{"compound": "CoTiN2", "space_group": "I-42d", "method": "r2SCAN", "largest site-resolved magnetic moment [μ_B]": 2.02, "saturation magnetisation μ_0M_s [T]": 0.00, "energy of the lowest non-ferromagnetic order relative to the ferromagnetic state [meV per magnetic atom]": -209.9}
{"compound": "triclinic CuSO4", "space_group": "P-1", "experimental value": "CuSO4 (CuSO4 type, Pnma): ordered moment = 0.8 μB (for Cu, neutron diffraction)", "method": "r2SCAN+U+rVV10", "largest site-resolved magnetic moment [μ_B]": 0.72, "saturation magnetisation μ_0M_s [T]": 0.00, "energy of the lowest non-ferromagnetic order relative to the ferromagnetic state [meV per magnetic atom]": -9}
{"compound": "monoclinic SrFeIr3In2Ge4", "space_group": "Cm", "method": "r2SCAN", "largest site-resolved magnetic moment [μ_B]": 2.11, "saturation magnetisation μ_0M_s [T]": 0.00, "energy of the lowest non-ferromagnetic order relative to the ferromagnetic state [meV per magnetic atom]": -66}
{"compound": "Sc4Pb2CN2", "space_group": "P-3m1", "method": "r2SCAN", "remark": "the magnetic order is undecided", "largest site-resolved magnetic moment [μ_B]": 0.07, "saturation magnetisation μ_0M_s [T]": 0.05, "magnitude of the spin polarization at the Fermi level [%]": 25}
{"compound": "tetragonal Mn2Rh2Sb", "space_group": "P4/nmm", "method": "r2SCAN", "largest site-resolved magnetic moment [μ_B]": 4.17, "saturation magnetisation μ_0M_s [T]": 1.27, "magnitude of the spin polarization at the Fermi level [%]": 46, "energy of the lowest non-ferromagnetic order relative to the ferromagnetic state [meV per magnetic atom]": 5}
{"compound": "orthorhombic BiReO4", "space_group": "Cmcm", "method": "r2SCAN", "remark": "the magnetic order is undecided", "largest site-resolved magnetic moment [μ_B]": 0.18, "saturation magnetisation μ_0M_s [T]": 0.00, "magnitude of the spin polarization at the Fermi level [%]": 0.00, "energy of the lowest non-ferromagnetic order relative to the ferromagnetic state [meV per magnetic atom]": 0.0}
{"compound": "FeAl2VO6", "space_group": "R3", "method": "HSE06", "remark": "the magnetic order is undecided", "largest site-resolved magnetic moment [μ_B]": 3.95, "saturation magnetisation μ_0M_s [T]": 0.00, "energy of the lowest non-ferromagnetic order relative to the ferromagnetic state [meV per magnetic atom]": -55}
{"compound": "rhombohedral Ce6UO12", "space_group": "R-3", "method": "r2SCAN", "remark": "the magnetic order is undecided", "largest site-resolved magnetic moment [μ_B]": 0.94, "saturation magnetisation μ_0M_s [T]": 0.23, "magnitude of the spin polarization at the Fermi level [%]": 100, "energy of the lowest non-ferromagnetic order relative to the ferromagnetic state [meV per magnetic atom]": 2}
{"compound": "Sc2TiC2", "space_group": "P-3m1", "method": "r2SCAN", "remark": "the magnetic order is undecided", "largest site-resolved magnetic moment [μ_B]": 0.04, "saturation magnetisation μ_0M_s [T]": 0.06, "magnitude of the spin polarization at the Fermi level [%]": 28}
{"compound": "tetragonal Ti4TcO10", "space_group": "I41/a", "method": "r2SCAN", "largest site-resolved magnetic moment [μ_B]": 1.63, "saturation magnetisation μ_0M_s [T]": 0.00, "energy of the lowest non-ferromagnetic order relative to the ferromagnetic state [meV per magnetic atom]": -8}
{"compound": "alpha-VTeO4", "method": "r2SCAN+D4", "remark": "the magnetic order is undecided", "largest site-resolved magnetic moment [μ_B]": 0.69, "saturation magnetisation μ_0M_s [T]": 0.15, "energy of the lowest non-ferromagnetic order relative to the ferromagnetic state [meV per magnetic atom]": 0.0}
{"compound": "rhombohedral Ba9W7O27", "space_group": "R-3m", "method": "r2SCAN", "largest site-resolved magnetic moment [μ_B]": 0.59, "saturation magnetisation μ_0M_s [T]": 0.01, "magnitude of the spin polarization at the Fermi level [%]": 1, "energy of the lowest non-ferromagnetic order relative to the ferromagnetic state [meV per magnetic atom]": -36}